Ti2N (space group P42/mnm), Al on N's site by PBEsol on r2SCAN geometries (remark: not checked against measurements) => Al impurity formation energy, referenced to bulk Al and N2 7.93 eV
Sr atom inserted into amorphous SiO2, q = +1 e, Fermi level in mid-gap, arithmetic mean over the global-minimum sites of the cells by HSE06 on r2SCAN geometries (remark: not checked against measurements; a learned potential made the glass; charge or spin leaves the guest in some cells) => incorporation energy relative to an isolated Sr atom -2.63 eV
RuAl (space group Pm-3m), substitutional Pt on the Ru site, element-rich limits at μ_i = μ_i(pure element) or where a vacancy formation energy reaches zero, other compounds neglected by RPBE on r2SCAN geometries (remark: not checked against measurements) => dissolution energy of Pt from bulk Pt (Ru-rich) -1.33 eV, dissolution energy of Pt from bulk Pt (Al-rich) -2.59 eV
hydrogenated amorphous silicon carbonitride (a-SiCN:H, 39 at.% H, Si36N22C28H54 cell), one He atom, guest in the most stable position of one cell, its centre 2.68 Å from the nearest atom of the empty glass, nearest guest–host pair He–H at 2.68 Å by rev-vdW-DF2 on r2SCAN+rVV10 geometries (remark: not checked against measurements; the glass is a bond-switching model) => solution energy (relative to the free gas, negative if bound) -0.05 eV
RhAl (space group Pm-3m), one N atom captured by the Rh monovacancy, N adjacent to 4 Al and 1 Rh, including the cost of creating the vacancy, NH3 as N source with H2 as by-product, elemental reservoir for the removed Rh by PBEsol on rescaled r2SCAN geometries (remark: not checked against measurements) => solution energy without ZPE correction 3.52 eV, solution energy with zero-point vibrational energy (ZPVE) evaluated at the r2SCAN level 3.11 eV
Y atom inserted into amorphous Si3N4, q = 0, average of the lowest-energy sites of the cells by PBEsol on r2SCAN geometries (remark: not checked against measurements; a learned potential made the glass; the guest binds to a flaw of the glass in some cells; an electronic state is unsure; charge or spin leaves the guest in some cells) => E_sol (ref. bulk Y) -1.13 eV, incorporation energy relative to an isolated Y atom -5.74 eV
Co atom inserted into amorphous HfSiO4, q = +2 e, Fermi level in mid-gap, arithmetic mean over the global-minimum sites of the cells by r2SCAN (remark: not checked against measurements; a learned potential made the glass) => E_sol (ref. bulk Co) 0.93 eV, incorporation energy relative to an isolated Co atom -3.69 eV
amorphous SiO2 of low density, one HF molecule, at one cell's lowest site, centred 2.65 Å from the nearest atom of the undisturbed glass, closest contact H to O 1.71 Å by rev-vdW-DF2 on r2SCAN+rVV10 geometries (remark: not checked against measurements; the glass is a bond-switching model) => solution energy (relative to the free gas, negative if bound) -0.40 eV
TiSi (space group Pnma), B trapped at a vacancy of Ti, B next to 3 Si and 6 Ti, host Si displaced off the lattice sites, including the vacancy's formation, B taken from B2H6 with release of H2, removed Ti referred to the pure element by r2SCAN (remark: not checked against measurements) => solution energy without ZPE correction 3.84 eV, solution energy E_sol including zero-point energy 3.49 eV
an extra In atom in hydrogenated amorphous silicon nitride (SiN:H) with 20% H, charge +2, Fermi level at mid-gap, mean over cells' lowest sites by PBEsol on r2SCAN geometries (remark: not checked against measurements; the glass is a bond-switching model; the guest binds to a flaw of the glass in some cells) => E_sol (ref. bulk In) 3.10 eV, incorporation energy relative to an isolated In atom 0.38 eV
C96H54 model of a-C:H at 36 at% H, one N2 molecule, guest in the most stable position of one cell, its centre 2.67 Å from the nearest atom of the empty glass, nearest guest–host pair N–H at 2.53 Å by PBE0-D3(BJ) on r2SCAN+rVV10 geometries (remark: not checked against measurements; the glass is a bond-switching model; for the intact gas, which may also react with the glass) => solution energy (relative to the free gas, negative if bound) -0.26 eV
Cu (space group Fm-3m), substitutional Ag impurity by r2SCAN (remark: not checked against measurements) => dissolution energy of Ag, referenced to bulk Ag 0.56 eV